Calculated properties

With PBEsol, we obtain for a neutral silver vacancy (V_Ag) in AgCuO2 (No. 194) (32-atom cell, from the pure elements) (remark: doubtful) an energy of formation of 1.22 eV. Calculations on the (110) surface of Cd2SnO4 (C2/m) (12.5 Å film) with MACE-MPA-0 (machine-learned potential) (remark: doubtful: the cells may differ in a second way, such as a distortion that only some of them made, so their differences needn't come from the stated change) yield a specific surface energy of 0.42 J/m2. Calculations on a sheet of TaMo3S4Se4 (Pm) (2 layers) with rVV10 yield an average DOS within approximately ±0.2 eV of the Fermi level of 0.341 states/eV per atom. Calculations on a neutral Si interstitial in La2Ru5Si4 (Fmmm) (33-atom cell, from the pure elements) with optB88-vdW (remark: doubtful: it includes the strain energy of another functional's geometry) yield an energy of formation of 2.15 eV. Calculations on neutral antisite rhodium on the tantalum sublattice (Rh_Ta) (next to 2 Rh and 12 Ta) in Ta5Rh (No. 65) (36-atom cell, Ta-rich) with HSE06 (remark: doubtful: it includes the strain energy of another functional's geometry) yield an energy of formation of 1.10 eV. Calculations on Sc3Ag3InSe8 (R-3m) with r2SCAN yield a unit cell dimension a of 7.821 angstrom and a cell length c of 19.59 angstrom. With r2SCAN, we obtain for a 2D sheet of Mn2NiO8 (No. 147) (2 layers) a theoretical band gap of 1.04 eV. Calculations on the (100) facet of BaMnAs2O8 (No. 12) (8.1 Å film) with r2SCAN+rVV10 (remark: not the ground state) yield an electron affinity of 6.09 eV. With HSE06, we obtain for Ba2InGaO5 (No. 46) a theoretical band gap of 3.01 eV. With HSE06, we obtain for potassium incorporated on the barium sublattice (K_Ba) in BaV3O8 (No. 11) (1 in 4) a theoretical largest spacing between adjacent energy levels near the Fermi level of 1.003 eV, a theoretical energy gap between occupied and unoccupied states of 0.808 eV, a cell spin magnetic moment of 3 Bohr magnetons and a largest local spin magnetic moment μ_spin of 0.742 Bohr magnetons. With r2SCAN, we obtain for Mg2Ga (P-62m) a unit cell dimension a of 5.445 angstrom and a cell length c of 4.660 angstrom. Calculations on neutral antisite silicon on the palladium sublattice (Si_Pd) (11-fold site) in BaPd6Si4 (No. 187) (33-atom cell) with r2SCAN+SOC yield an average DOS within approximately ±0.4 eV of the Fermi level of 0.394 states/eV per atom.